Calculated properties

## orthorhombic Ti4N4Cl3Br in Fmm2
r²SCAN+D3(BJ)-ATM results
volume: 17.2 Å³/atom

## VMnP in P4/nmm
DFT-PBE results
density of states within about 0.2 eV of the Fermi level: 0.771 states/eV per atom
spin polarisation near the Fermi level: -28.81 %
largest spin moment on one atom: 1.484 μB

## MgAg in R-3m, (11-20) surface, 7.5 Å film
DFT (LDA) results
density of states within about 0.2 eV of the Fermi level: 0.416 states/eV per atom

## monoclinic Ge5SSeTe3(010) surface in Cm, thickness t = 8.2 Å
DFT (LDA) results
remark: doubtful: it includes the strain energy of another functional's geometry
surface energy: 0.43 J/m2

## YSc2InN4 in I4/mmm
DFT-PBEsol results
remark: doubtful
hole mass (harmonic mean over directions): 0.431 m_e

## fluorite-type NbH2 in Fm-3m, F substituting for H, 1 in 16
LAK results
remark: doubtful: it includes the strain energy of another functional's geometry
substitution energy: -2.48 eV

## Sr2NbTiO6 in P4/mmm
SevenNet-l3i5 (machine-learned potential) results
formation energy: -2.95 eV/atom

## orthorhombic Co2Br5Cl in Amm2
PET-OMat-S (machine-learned potential) results
remark: doubtful: it includes the strain energy of another functional's geometry
formation energy: -0.55 eV/atom

## cubic Cu8O2SeS in F-43m
DFT-PBE results
volume: 17.4 Å³/atom

## tetragonal Mg2SSe(110) surface in P4/mmm, thickness t = 13.3 Å
HSE06@PBE results
calculated band gap: 3.24 eV

## rhombohedral PbSnSTe(11-20) surface in R3m, thickness t = 4.4 Å
DFT (LDA) results
ionization potential: 4.90 eV

## tetragonal HfZrN2 in P4/mmm, neutral Vac_{Zr}, in-plane strain: +1% biaxial, plane: (001), cell size: 32 atoms, μi = μi(pure element)
DFT-PBE results
remark: doubtful: it includes the strain energy of another functional's geometry
formation energy: 2.63 eV

## 1T-TaS2 in P-3m1, ultrathin sheet, 1-layer slab
r²SCAN+D3(BJ) results
formation energy: -1.15 eV/atom

## Sb2SeTe2 in R3m
PBE+D3(BJ) results
formation energy: -0.16 eV/atom

## TiPI in P3m1, Se substituting for P, 1 in 9
DFT (LDA) results
calculated gap between filled and empty levels: 0.000 eV

## orthorhombic CoNiAl2(001) surface in Cmcm, thickness t = 4.1 Å
DFT-PBE results
magnetic moment: 0.00 μB/atom

## Ga3P2As in Imm2, (010) surface, 17.5 Å film
DFT-PBEsol results
ionization potential: 5.09 eV

## Sn2Si3C4Ge in P3m1, (11-20) surface, 3.4 Å film
DFT-r2SCAN results
ionization potential: 4.87 eV

## B19 WIr
DFT-PBEsol results
density of states within about 0.2 eV of the Fermi level: 0.622 states/eV per atom
mean Fermi velocity: 5.403 10⁵ m/s

## rhombohedral Ge2Si5 in R-3m, Ga_{Ge} (next to 1 Ge and 3 Si), doped with 25% gallium
DFT-PBEsol results
lattice constant a: 3.876 Å
lattice constant c: 67.05 Å
mean distance from the doped site to its 4 nearest neighbours: 2.426 Å
change in volume per atom: 0.191 %

## tetragonal Hf7ZrC8 in P4/mmm
DFT-PBE results
density of states within about 0.4 eV of the Fermi level: 0.145 states/eV per atom

## orthorhombic SnSi3O8 in Cmmm
PBE+D3(BJ) results
calculated widest gap near the Fermi level: 3.405 eV
calculated gap between filled and empty levels: 3.405 eV

## hexagonal Ge3Si3N8 in P-6, neutral Si_{N} (next to 3 Si), 28-atom simulation cell
MS2 results
remark: doubtful
net spin moment of the cell: 0.500 μB
largest spin moment on one atom: 0.128 μB

## tetragonal PtPdSi in I-4m2, Cu_{Pd}, sublattice concentration 1/8
DFT-PBEsol results
substitution energy: 1.11 eV

## tetragonal GeSiO4(100) surface in P-421m, thickness t = 6.5 Å
DFT-r2SCAN results
electron affinity: 5.42 eV

## Si3H, ultrathin sheet, F substituted for the outermost H atoms
DFT (LDA) results
electron affinity: 5.90 eV

## tetragonal SiGe in I-4m2, neutral Vac_{Ge} (next to 2 Ge and 2 Si), silicon-rich, 30 atoms/cell
DFT-r2SCAN results
formation energy: 3.52 eV

## tetragonal WGeSi(110) surface in I4mm, thickness t = 11.6 Å
DFT-PBE results
density of states within about 0.2 eV of the Fermi level: 0.628 states/eV per atom

## monoclinic Zn2Al3 in C2/m, In_{Zn}, sublattice concentration 1/14
revPBE results
density of states within about 0.4 eV of the Fermi level: 0.352 states/eV per atom

## trigonal Sn2BrI3 in P3m1, neutral I_{Br}, 24-atom simulation cell
HSE06@PBE results
calculated widest gap near the Fermi level: 2.232 eV
calculated gap between filled and empty levels: 2.232 eV

## trigonal HfSSe in P3m1, ultrathin sheet, 4 ML
r²SCAN+rVV10 results
remark: doubtful
ionization potential: 5.94 eV

## orthorhombic KNaBi8O12I2 in Immm
DFT-r2SCAN results
remark: doubtful
hole mass (harmonic mean over directions): 1.343 m_e